DFT results

With r²SCAN+rVV10, we obtain for tetragonal Zr3Pt3Ge2C (I-4m2) a formation energy of -0.59 eV/atom.